First-principles data

tetragonal (P42/nmc) phase of Hf0.5Zr0.5O2 with cation-site Y on 3.12% of cation sites and anion-site H on 1.56% of anion sites, stress-free, one quasi-random Zr16Hf15YO63H cell / r2SCAN+rVV10 / volume per cation site: 33.38 Å^3
antipolar o-phase of ZrO2 with space group P 2_1/b 2_1/c 2_1/a (Pbca), clamped to the polar phase's (001) plane at -3% biaxial strain, in its own lowest orientation / r2SCAN+rVV10 / volume per cation site: 33.28 Å^3 / average in-plane stress (positive = tensile, negative = compressive): -3.3 GPa
t-phase HfO2 (space group P42/nmc) with 12.5 cation% Sc and 12.5 cation% Ta, stress-free, one quasi-random Hf24Sc4Ta4O64 cell / r2SCAN+rVV10 (remark: the tetragonal cell is distorted, and is tetragonal only on average) / volume per cation site: 32.98 Å^3
ZrO2 (polar orthorhombic Pca2₁) doped with Mg on 3.12% of the cation sublattice and charge-balanced by vacancies on 1.56% of O sites, stress-free, one quasi-random Zr31MgO63 cell, uniform polarization reversal with oxygen crossing the cation planes, through Pbcm / r2SCAN+rVV10 / volume per cation at the transition state: 33.15 Å^3 / calculated energy band gap (at the transition state): 3.79 eV
Hf0.5Zr0.5O2 (polar orthorhombic Pca2₁) doped with Gd on 6.25% of the cation sublattice and charge-balanced by vacancies on 1.56% of O sites, (001) film at +1% biaxial strain, one quasi-random Hf15Zr15Gd2O63 cell, uniform polarization reversal with the polar and spacer layers swapping roles / r2SCAN+rVV10 (remark: 4f levels left out) / volume per cation at the transition state: 34.70 Å^3 / calculated energy band gap (at the transition state): 3.79 eV
yttrium- and scandium-doped Pca2_1 HfO2 with the two dopants on 3.12% and 3.12% of the cation sites respectively and 1.56% of the O sites vacant for charge compensation, stress-free, one quasi-random Hf30YScO63 cell, uniform polarization reversal through the tetragonal structure / r2SCAN+rVV10 / volume per cation at the transition state: 33.23 Å^3 / calculated energy band gap (at the transition state): 4.41 eV
Ga-doped rocksalt AlN with 16.7% of the cation sites substituted, stress-free, one quasi-random Al40Ga8N48 cell / r2SCAN+rVV10 / volume per cation site: 16.81 Å^3
antipolar Pbca phase of ZrO2 with 6.25% of the cations replaced by La, another 6.25% by Al and 3.12% of the O atoms removed for charge compensation, stress-free, one quasi-random Zr28La2Al2O62 cell / r2SCAN+rVV10 / volume per cation site: 33.89 Å^3
HfO2 (polar orthorhombic Pca2₁) doped with Sr on 6.25% of the cation sublattice and charge-balanced by vacancies on 3.12% of O sites, (001) film at +2% biaxial strain, one quasi-random Hf30Sr2O62 cell / r2SCAN+rVV10 / volume per cation site: 34.58 Å^3 / average anion off-centring along the polar direction, relative to the fluorite sites: 0.256 Å / average in-plane stress (positive = tensile, negative = compressive): 7.7 GPa
ZrO2 (polar orthorhombic Pca2₁) doped with Ca on 3.12% of the cation sublattice and charge-balanced by vacancies on 1.56% of O sites, (001) film at -1% biaxial strain, one quasi-random Zr31CaO63 cell / r2SCAN+rVV10 / volume per cation site: 33.61 Å^3 / average anion off-centring along the polar direction, relative to the fluorite sites: 0.284 Å / average in-plane stress (positive = tensile, negative = compressive): -4.5 GPa
polar orthorhombic (Pca21) Hf0.5Zr0.5O2 with Y on 6.25% of the cation sites and compensating vacancies on 1.56% of the O sites, (001) film at -3% biaxial strain, one quasi-random Hf15Zr15Y2O63 cell, uniform polarization reversal with oxygen crossing the cation planes, through Pbcm / r2SCAN+rVV10 / volume per cation at the transition state: 32.44 Å^3 / calculated energy band gap (at the transition state): 3.66 eV
HfO2, tetragonal, S.G. P42/nmc, 12.5% of cation sites occupied by Ce, clamped to the polar phase's (001) plane at +2% biaxial strain, in its own lowest orientation, one quasi-random Hf28Ce4O64 cell / r2SCAN+rVV10 (remark: the tetragonal cell is distorted, and is tetragonal only on average) / volume per cation site: 35.42 Å^3 / average in-plane stress (positive = tensile, negative = compressive): 0.6 GPa
ZrO2:Ge (Pca2₁, Ge on 6.25% of cation sites), (001) film at -1% biaxial strain, one quasi-random Zr30Ge2O64 cell / r2SCAN+rVV10 / volume per cation site: 33.37 Å^3 / average anion off-centring along the polar direction, relative to the fluorite sites: 0.247 Å / average in-plane stress (positive = tensile, negative = compressive): -4.1 GPa
zinc blende GaN co-doped with 8.33% Li and 8.33% Nb on the cation sites, stress-free, one quasi-random Ga40Li4Nb4N48 cell / r2SCAN+rVV10 / volume per cation site: 23.12 Å^3
zincblende Al0.67Sc0.33N containing substitutional Be (4.17 at.%, cation basis) and O (4.17 at.%, anion basis), stress-free, one quasi-random Al30Sc16Be2N46O2 cell / r2SCAN+rVV10 / volume per cation site: 23.07 Å^3
wurtzite AlN with 25% Zn and 12.5% V on the cation sublattice, stress-free, one quasi-random Al30Zn12V6N48 cell, uniform polarization reversal through the layered hexagonal structure / r2SCAN+rVV10 / volume per cation at the transition state: 20.45 Å^3 / lattice parameter ratio c/a of the transition-state structure: 1.301 / calculated energy band gap (at the transition state): 0.21 eV